According to r²SCAN+rVV10, Ag3 Br6 Cl2 Np1 (C2/m) has a volume of 28 Å³ per atom. At the r²SCAN+rVV10 level, Hf1 Se1 Te1 (P3m1) shows an interband ε2 (0.5 eV) of 0.00, an interband ε2 (0.75 eV) of 0.01, an interband ε2 (1 eV) of 2.8, an interband ε2 (1.25 eV) of 7.2, an interband ε2 (1.5 eV) of 15 and an interband ε2 (2 eV) of 17. At the r2SCAN level, Bi2 Ge1 Hf6 (P$\bar{6}$2m) shows a states at Fermi level with spin-orbit coupling of 0.44 per eV per atom. According to r2SCAN, Au6 Cu5 Zn1 (P2/m) has an interband ε2 (3 eV) of 7.3 and an interband ε2 (5 eV) of 4.9. According to r2SCAN, Ir1 Mn1 V2 (F$\bar{4}$3m) has an interband ε2 (3 eV) of 26 and an interband ε2 (5 eV) of 12. At the r2SCAN level, Ca1 Ni2 P2 Y1 (P$\bar{3}$m1) shows a volume of 17 Å³ per atom. According to r2SCAN, Al1 Ga1 Mg2 (P2$_1$/m) has an absorption of a small sphere in water (400 to 700 nm) of 8.1 μm²/μm³ and an absorption of a small sphere in water (700 to 1350 nm) of 4.8 μm²/μm³. According to r2SCAN, C3 Sb4 Sc10 (I4/mmm) has a states at Fermi level with spin-orbit coupling of 0.71 per eV per atom.